Calculated properties

- triclinic C₁₂H₁₈Cd₂Cl₄N₆S₂ [P1̄]: r2SCAN+D3(BJ) bulk modulus 14 GPa
- fcc Rn, relaxed from fcc: DFT-LDA bulk modulus 7 GPa
- tetragonal MnV₅Cr₂ [I4/mmm]: r2SCAN meta-GGA (remark: doubtful: a missing or small moment may come from starting with too little spin, or none) bulk modulus 229 GPa
- Ir4Zn3Si [I4/mmm]: HSE06 hybrid DFT bulk modulus 248 GPa
- tetragonal LaIr₂SnSi [I4mm]: PET-OMat-S (machine-learned potential) bulk modulus 120 GPa
- rhombohedral Nb₂Co₃Cu [R3̄m]: SevenNet-0 (machine-learned potential) bulk modulus 209 GPa
- La3Au3Sb2AsH3 [R3]: DFT (PBEsol) bulk modulus 83 GPa
- orthorhombic Sr₂PbS₃ [Immm]: MACE-MPA-0 (machine-learned potential) bulk modulus 48 GPa